Calculated properties

- K3Na2ZnF9 (P-3m1, no. 164): r2SCAN plasma frequency 0.74 eV, rms Fermi velocity 0.57 ×10⁵ m/s, resistivity times mean free path 58.0 ×10⁻¹⁶ Ω m², lowest plasma frequency 0.27 eV, highest plasma frequency 0.89 eV, resistivity times mean free path along best axis 41.7 ×10⁻¹⁶ Ω m²
- NiAs-type PtSb (P63/mmc): r2SCAN plasma frequency 6.51 eV, rms Fermi velocity 8.59 ×10⁵ m/s, resistivity times mean free path 10.8 ×10⁻¹⁶ Ω m², lowest plasma frequency 6.47 eV, highest plasma frequency 6.53 eV, resistivity times mean free path along best axis 10.7 ×10⁻¹⁶ Ω m²